According to DFT (r2SCAN), orthorhombic Ba$_{2}$Ge$_{2}$Ni$_{3}$ (No. 51) has a plasma frequency of 2.36 eV, a rms Fermi velocity of 2.87 ×10⁵ m/s, a resistivity times mean free path of 27.9 ×10⁻¹⁶ Ω m², a lowest plasma frequency of 1.28 eV, a highest plasma frequency of 3.03 eV and a resistivity times mean free path along best axis of 17.7 ×10⁻¹⁶ Ω m².
According to DFT (r2SCAN), cubic CuPdTiZn (No. 216) has a bulk modulus of 156 GPa.
According to r2SCAN+rVV10, orthorhombic La$_{3}$Sb$_{4}$Y (No. 65) (remark: metallic, and in good metals electrons carry most of the heat) has a bulk over shear modulus of 1.70, a longitudinal sound speed of 4.13 km/s, a transverse sound speed of 2.37 km/s, a mean sound speed of 2.64 km/s, a Debye temperature of 244 K and a minimum lattice thermal conductivity of 0.48 W/(m K).
At the r2SCAN+rVV10 level, monoclinic Br$_{2}$C$_{2}$F$_{4}$ (No. 14) shows an electron mass (at 24° from [101]) of 1.3 m_e, an electron mass (along b) of 5.9 m_e and an electron mass (at 3° from [10−1]) of 12 m_e.
At the DFT (r2SCAN) level, monoclinic Pd$_{2}$Pt$_{3}$Zn$_{2}$ (No. 12) shows a plasma frequency of 4.54 eV, a rms Fermi velocity of 4.71 ×10⁵ m/s, a resistivity times mean free path of 12.6 ×10⁻¹⁶ Ω m², a lowest plasma frequency of 4.14 eV, a highest plasma frequency of 5.22 eV and a resistivity times mean free path along best axis of 9.84 ×10⁻¹⁶ Ω m².
According to DFT (r2SCAN), cubic B$_{12}$Ho (No. 225) has an interband ε2 (3 eV) of 9.2 and an interband ε2 (5 eV) of 6.8.
At the DFT (r2SCAN) level, orthorhombic V$_{3}$Zn (No. 65) shows a mean interband ε2 from 800 to 2500 nm of 48.
According to r2SCAN+rVV10 shifted to the HSE06 gap, C10H12Br2O2 (P-1) has a refractive index at 589 nm (at 23° from a) of 1.69, a refractive index at 589 nm (at 22° from c) of 1.90 and a refractive index at 589 nm (at 22° from b) of 2.03.
At the DFT (r2SCAN) level, Ca2Mg2Zn (Cmc21) shows a unscreened plasma energy of free electrons of 3.48 eV, a least unscreened plasma energy over polarisations of 2.23 eV, a lowest plasmon of 10.38 eV, a plasmonic quality −ε1/ε2 at 633 nm of 1.4, a sunlight absorbed by an opaque piece of 26 % and a daylight through a 10 nm film of 37 %.
At the hybrid DFT (HSE06) level, ZnBeS2 (Pmn21) shows a computed least direct gap of 3.90 eV and a computed band gap with spin-orbit coupling of 3.90 eV.
At the r2SCAN shifted to the HSE06 gap + spin-orbit coupling level, K7SrBi2B15O30 (R32) shows an onset of direct absorption at 1 per μm of 4.57 eV, a computed onset above band gap of 0.03 eV, an onset of direct absorption at 10 per μm of 4.75 eV, a direct absorption at 589 nm of 0.00 per μm and an efficiency of an ideal solar cell 0.5 μm thick by direct absorption of 0.0 %.
According to r2SCAN+U, FeRhF6 (R-3) has a mean electron effective mass of 1.80 electron masses.